Calculated properties

compound  symmetry  system  theory  result
Al3AsSb2  Imm2  under an applied pressure of 6 GPa  DFT-PBEsol  lowest Γ-point phonon frequency excluding acoustic modes (imaginary reported as negative) 49.72 cm⁻¹; lattice thermal conductivity at room temperature, averaged over x, y and z 21.53 W m⁻¹ K⁻¹; lattice thermal conductivity (κxx + κyy + κzz)/3 at room temperature with one isotope per element 21.84 W m⁻¹ K⁻¹
Ag2CdSiSeTe3  Cm  biaxially strained by -3.6% in the (100) plane, cell otherwise fixed  HISS  lowest Γ-point phonon frequency excluding acoustic modes (imaginary reported as negative) 25.10 cm⁻¹
Sc2C3N6  R-3c  -  hybrid DFT (HSE06)  lowest Γ-point phonon frequency excluding acoustic modes (imaginary reported as negative) 83.90 cm⁻¹
CdCrF6  R-3  at the lattice parameters of ZnCrF6  PET-OMat-S (machine-learned potential)  lowest Γ-point phonon frequency excluding acoustic modes (imaginary reported as negative) 121.3 cm⁻¹
epsilon-InSe  -  under +3.38% shear between [1-100] and [0001]  DFT (LDA)  lowest Γ-point phonon frequency excluding acoustic modes (imaginary reported as negative) 15.53 cm⁻¹
ordered Cd0.6Hg0.4S  R3m  -3% strain along [0001], no Poisson relaxation  Stillinger-Weber (force field)  lowest Γ-point phonon frequency excluding acoustic modes (imaginary reported as negative) 40.93 cm⁻¹
MgZnGa  P63/mmc  -  HSEsol  lowest Γ-point phonon frequency excluding acoustic modes (imaginary reported as negative) -40.00 cm⁻¹
ordered Mg0.75Hg0.25O  Pmm2  -  DFT-PBEsol  lowest Γ-point phonon frequency excluding acoustic modes (imaginary reported as negative) 31.08 cm⁻¹
Ti3TaIn2  P4/mmm  at 7.5 GPa  hybrid DFT (HSE06)  lowest Γ-point phonon frequency excluding acoustic modes (imaginary reported as negative) 105.4 cm⁻¹
WOBr3  C2/m  -  r2SCAN+rVV10  lowest Γ-point phonon frequency excluding acoustic modes (imaginary reported as negative) 34.57 cm⁻¹
Rb2AuCuSe2  C2/m  at the lattice parameters of Rb2AuCuTe2  DFT-PBEsol  lowest Γ-point phonon frequency excluding acoustic modes (imaginary reported as negative) 25.14 cm⁻¹
rhombohedral Bi  R-3m  under biaxial strain of -0.8% in the (11-20) plane  DFT-PBEsol  lowest Γ-point phonon frequency excluding acoustic modes (imaginary reported as negative) 64.91 cm⁻¹